Si, substitutional Cu atom, total spin moment of 1 μB in the 0 charge state and 0 μB in the -1 charge state
functional: DD-r2SCAN
remark: the spin is unsure; a lower electronic state was found; such values missed their lab check
vertical PL energy, conduction band electron captured by the defect at q = 0: 0.46 eV
vertical photoionization energy for electron emission from charge state -1: 0.81 eV
E$_{em}$ for hole capture at q = -1 (vertical, if radiative): 0.34 eV
vertical photoionization energy for hole emission from charge state 0: 0.68 eV

amorphous gallium-zinc oxide (1:1 Ga:Zn), O atom (bonded to 1 Ga and 2 Zn; 2.89 Å from the defect) at interstitial H (charge -1; as H on metal; nearest metals Ga at 1.6 Å, Zn at 2.4 Å, Ga at 3.0 Å, Ga at 3.2 Å and Zn at 3.3 Å)
functional: r²SCAN
remark: such values missed their lab check; a learned potential made the glass; usually not the lowest form at this charge
¹⁷O C_Q: 2.44 MHz
electric field gradient asymmetry parameter: 0.28

amorphous oxide with a metal composition of In:Ga:Zn = 2:2:1, H atom (of a hydroxyl; nearest O at 0.995 and 1.62 Å; its O has Zn at 1.91 Å (which has 4 O), Ga at 1.98 Å (5 O), Zn at 2.46 Å (5 O)) at interstitial H (charge -1; as a hydroxyl; nearest metals Zn at 2.3 Å, Zn at 2.4 Å, Ga at 2.7 Å, Zn at 2.7 Å and Ga at 2.7 Å)
functional: r²SCAN
remark: such values missed their lab check, which had only other elements; a learned potential made the glass; the structure isn't a minimum in HSE06; metals trap two of the electrons, and in HSE06 such forms are almost never as stable as charge +1
²H C_Q: 0.196 MHz
electric field gradient asymmetry parameter: 0.07

monoclinic HfO$_{2}$, Mn-for-Hf substitution, total spin moment of 5 μB in the +2 charge state and 4 μB in the +1 charge state
functional: DD-r2SCAN
remark: the spin is unsure; such values missed their lab check
vertical PL energy, conduction band electron captured by the defect at q = +2: 4.67 eV

AlN(10-10), with one NH2 on each top Al and one H on each top N, band of the Al-N stretch of NH bonded to Al and Hf (mixed with the motion of the slab's own bonds; one mode per cell) at the reacting site after the step N-H* + Hf(NMe2)4 → N-Hf(NMe2)3* + HNMe2, 0.9 nm² cell
functional: rev-vdW-DF2
remark: the product may have lower forms
harmonic frequency: 796 cm-1

ZrO$_{2}$ (polar orthorhombic, Pca2_1) co-doped with Ga on 6.25% and Sc on 6.25% of cation sites, with charge-compensating vacancies on 3.12% of the O sublattice, fully relaxed Zr$_{28}$Ga$_{2}$Sc$_{2}$O$_{62}$ supercell, one special quasi-random structure
functional: LDA
remark: not checked against measurements; the polar phase is strongly distorted; uncertain, as one strain is very soft
Hill-averaged bulk modulus: 177 GPa
G$_{VRH}$: 69 GPa

amorphous Si3N4 with 4.3 NH2 and 4.3 NH per nm², inhibitor layer of butylamine (bound by BuNH2 → C4H11N*), 1.16 nm² cell
functional: ωB97M-V//r2SCAN+rVV10
remark: r2SCAN+rVV10 missed its lab check on layers' densities and losses; another form might fill its gaps; one patch of a glass that a learned potential made; sensitive to the site; the slab has a lower form
reaction energy per added molecule from 0.9 to 1.7 per nm²: -0.68 eV
reaction energy per added molecule from 1.7 to 2.6 per nm²: 0.38 eV

C2H2 adsorbed on Ir(111) precovered with 7.8 CH per nm², 1.03 nm² cell
functional: optB88-vdW//rev-vdW-DF2
remark: the same calculation in rev-vdW-DF2 missed its lab check on clean surfaces
ΔE$_{ads}$ (negative for stable adsorption): -2.10 eV
adsorption energy relative to that on the clean surface (positive = destabilized): 0.79 eV